DFT results

## Sr2Cu5Ga4 in Fmmm, #69
DFT-r2SCAN results
ρλ along the worst axis: 23.5 ×10⁻¹⁶ Ω m²

## Cu2PdSe4 in Imma, #74
DFT-r2SCAN results
ρλ along the worst axis: 26.0 ×10⁻¹⁶ Ω m²

## Co2NiGe in I4/mmm, #139
DFT-r2SCAN results
ρλ along the worst axis: 11.0 ×10⁻¹⁶ Ω m²
degree of spin polarization of the current: 60 %

## ZnIn in P63/mmc, #194
DFT-r2SCAN results
ρλ along the worst axis: 11.3 ×10⁻¹⁶ Ω m²

## Sr4PdPt in I41/amd
DFT-r2SCAN results
ρλ along the worst axis: 90.4 ×10⁻¹⁶ Ω m²

## Y2Fe2Rh2IrB4 in Fmmm
DFT-r2SCAN results
ρλ along the worst axis: 36.1 ×10⁻¹⁶ Ω m²

## Pd6Cu5In in Cmmm, #65
DFT-r2SCAN results
ρλ along the worst axis: 15.1 ×10⁻¹⁶ Ω m²

## AgAu5Ga2 in Immm, #71
DFT-r2SCAN results
ρλ along the worst axis: 13.3 ×10⁻¹⁶ Ω m²

## CoPdGe4 in R-3m
DFT-r2SCAN results
ρλ along the worst axis: 21.2 ×10⁻¹⁶ Ω m²

## Sc5CuAl4 in P4/mmm, #123
DFT-r2SCAN results
ρλ along the worst axis: 22.7 ×10⁻¹⁶ Ω m²
degree of spin polarization of the current: 8 %

## YTi4Ir5 in P4/mmm, #123
DFT-r2SCAN results
ρλ along the worst axis: 66.3 ×10⁻¹⁶ Ω m²
degree of spin polarization of the current: 11 %

## MnRhCuZn in I-4m2, #119
DFT-r2SCAN results
ρλ along the worst axis: 27.4 ×10⁻¹⁶ Ω m²

## Y2Mg2Cu15 in R-3m
DFT-r2SCAN results
ρλ along the worst axis: 11.5 ×10⁻¹⁶ Ω m²

## La5Ga2Sb in I4/mcm, #140
DFT-r2SCAN results
ρλ along the worst axis: 44.8 ×10⁻¹⁶ Ω m²
degree of spin polarization of the current: 11 %

## YMgGa3 in I-4m2, #119
DFT-r2SCAN results
ρλ along the worst axis: 18.0 ×10⁻¹⁶ Ω m²

## Zr5Ag in P4/mmm, #123
DFT-r2SCAN results
ρλ along the worst axis: 26.8 ×10⁻¹⁶ Ω m²